crystal, space group, system, theory, remark, result
HfSiO4, I41/amd, "pair made of a titanium-on-hafnium substitution and a missing oxygen atom, charge +1, spin 1/2, about Cs symmetry, nucleus: Hf with 8 O at 2.11 to 2.27 Å, 3.62 Å from the atom with the most spin", DD-PBE0 on HSE06 geometries, hardly checked against measurements for such a metal; the isotropic part lacks core polarization, ¹⁷⁷Hf isotropic hyperfine parameter a_iso 8.27 MHz; axial part (A∥ − A_iso)/2 of the ¹⁷⁷Hf hyperfine tensor 0.42 MHz
"In-Ga-Zn oxide (amorphous, 1:4:1 metal atomic ratio)", -, "O atom (bonded to 1 In and 2 Ga; to 2 In and 2 Ga without the defect; 2.19 Å from the defect) at an O vacancy (charge +2; the missing O was bonded to 2 Ga and 1 Zn; nearest metals Ga at 2.0 Å, Ga at 2.3 Å, Ga at 2.6 Å, Zn at 2.7 Å and In at 3.4 Å)", r2SCAN, such values missed their lab check; a learned potential made the glass; includes a lasting rearrangement of the glass, nuclear quadrupole coupling constant C_Q of ¹⁷O 5.82 MHz; ηQ 0.23
V_Ga near the HfO2/GaN(0001) interface, -, "6.1 Å inside GaN from its Ga-polar (0001) interface with HfO2 (interface 1), bonded to 4 N", HSE06, one site in one model; this method missed its lab check, "isotropic N-14 hyperfine coupling constant of the atom with the largest spin density, charge state -2 35.4 MHz"
"gadolinium-doped o-HfO2 (Pbcn), dopant content 6.25% of cation sites, compensating oxygen-vacancy content 1.56% of oxygen sites", -, "epitaxial constraint: polar phase (111), biaxial strain +3%, orientation of lowest energy for this phase, 1 SQS, Hf30Gd2O63", r2SCAN+rVV10, not checked against measurements, total energy difference with respect to the Pca2_1 ferroelectric film 44.0 meV per formula unit
α-MoO3, Pnma, interstitial Cu, r2SCAN+rVV10, the spin is unsure; a lower state may be missing, number of unpaired electrons per defect of charge +3 0.0; number of unpaired electrons per defect of charge +2 1; number of unpaired electrons per defect of charge +1 0.0; number of unpaired electrons per defect of charge 0 1; μ_Cu in the PAW sphere at defect charge state q = +2 0.62 μB; μ_Cu in the PAW sphere at defect charge state q = 0 0.05 μB
Si, Fd-3m, "La_i at the core of the undissociated screw dislocation, Burgers vector 1/2⟨110⟩, line along ⟨110⟩, core structure: glide set, reconstructed with a double period, one defect per 15.4 Å of line", r2SCAN, -, "distance between lanthanum and its closest atom in the bulk, charge +1 2.91 Å; Löwdin partial charge of La in the bulk for the +1 charge state 0.60 e"
the reaction AlCl3* → AlCl2* + Cl* on Al-terminated Al3Ti(110) precovered with 6.4 I per nm², -, 1.4 nm² cell, RPBE//rev-vdW-DF2, the layer has a lower arrangement that the search missed; the saddle has no imaginary mode on a rigid slab; getting through the layer probably has a higher barrier; the saddle is mainly another motion than the bond's breaking; it binds differently on the clean surface, ΔETS relative to the clean surface (gas-phase reference for both) 3.39 eV
"surface reaction SiH2Cl2* → SiH2Cl* + Cl* on CoSi (100), Co/Si-terminated, carrying 1.9 EtCp per nm² beforehand", -, simulation cell of 1.56 nm² in the surface plane, rev-vdW-DF2, "this method missed its lab check on clean surfaces' barriers; the barrier may be too high, as the path starts above the reactants' lowest state; the clean surface's value is doubtful; the clean surface's cell may differ in width", ΔETS relative to the clean surface (gas-phase reference for both) 0.14 eV